v2-sregTM gives a (110) slab of Y-Sc-In-Al compound YScInAl (F-43m, No. 216) (10.0 Å thick film) a DOS near EF (about ±0.2 eV) of 0.658 states/eV per atom. DFT-PBEsol predicts that the hafnium zirconium vanadium nitride Hf2Zr2VN5 (C2/m, No. 12) has a DOS near EF (about ±0.2 eV) of 0.374 states/eV per atom, a spin polarisation near the Fermi level of -6.55 %, a G_VRH of 156.8 GPa, a Young's modulus (Voigt–Reuss–Hill average) of 393.1 GPa, a largest on-site spin moment of 0.580 μB and a Poisson's ratio from the Hill-averaged bulk and shear moduli of 0.253. optB88-vdW predicts that a (101) slab of Y-Cu-Al compound Y5Cu4Al (P4/mmm, No. 123) (10.1 Å thick film) (remark: doubtful) has a DOS near EF (about ±0.2 eV) of 0.940 states/eV per atom. vdW-DF predicts that a (11-20) slab of Rh-Co-Cu-Al compound RhCoCu2Al6 (P3m1, No. 156) (4.1 Å thick film) (remark: doubtful) has a DOS near EF (about ±0.2 eV) of 0.595 states/eV per atom. DFT-HSE06 predicts that a (001)-oriented film of ruthenium gallium oxide RuGaO4 (t_film ≈ 8 Å, surface ∥ parent {101}_tet, Se replacing the outermost O) has a DOS near EF (about ±0.2 eV) of 0.246 states/eV per atom. BEEF-vdW predicts that a (110) slab of Ti-Cu compound Ti3Cu2 (I4/mmm, No. 139) (6.5 Å thick film) has a DOS near EF (about ±0.2 eV) of 1.065 states/eV per atom. DFT-PBEsol gives the (100) surface of BaZn2InSn (P4/nmm) (4.6 Å film) a DOS near EF (about ±0.2 eV) of 0.517 states/eV per atom. HISS gives the Fe-Co-Ni compound Fe2Co3Ni4 (C2/m, No. 12) a DOS near EF (about ±0.2 eV) of 0.249 states/eV per atom, a spin polarisation near the Fermi level of -26.06 % and a largest on-site spin moment of 3.375 μB. DFT-HSE06 gives a (100)-oriented film of zirconium nitride Zr4N5 (about 11 Å thick, with carbon in place of the outermost nitrogen) a DOS near EF (about ±0.2 eV) of 0.122 states/eV per atom. HSE12s gives a (110) slab of Cr-Zn compound CrZn4 (I4/m, No. 87) (8.4 Å thick film) a DOS near EF (about ±0.2 eV) of 0.302 states/eV per atom and a largest on-site spin moment of 3.955 μB. r2SCAN+D3(BJ) gives a two-dimensional structure of tantalum(IV) telluride (R3m, No. 160) (3L) a DOS near EF (about ±0.2 eV) of 0.866 states/eV per atom. rev-vdW-DF2 gives the (001) surface of rock-salt ThC (Fm-3m) (13.2 Å film) a DOS near EF (about ±0.2 eV) of 0.405 states/eV per atom. EV93 predicts that a (0001) slab of barium manganese arsenide BaMn3As3 (P63/m, No. 176) (10.2 Å thick film) (remark: doubtful) has a DOS near EF (about ±0.2 eV) of 0.704 states/eV per atom, a spin polarisation near the Fermi level of 19.48 % and a largest on-site spin moment of 1.030 μB. r2SCAN+rVV10 predicts that a (10-10) slab of Co-Au-Sn compound Co3AuSn2 (P-3m1, No. 164) (3.7 Å thick film) (remark: doubtful) has a DOS near EF (about ±0.2 eV) of 0.649 states/eV per atom. r2SCAN+rVV10 predicts that the strontium copper chromium arsenide SrCuCrAs2 (I-4m2, No. 119) has a DOS near EF (about ±0.2 eV) of 0.379 states/eV per atom, a spin polarisation near the Fermi level of 99.10 % and a largest on-site spin moment of 3.185 μB. DFT-PBEsol gives a (11-20) slab of Mg-Ir-Ag compound Mg6Ir2Ag (P-3m1, No. 164) (6.8 Å thick film) a DOS near EF (about ±0.2 eV) of 0.478 states/eV per atom.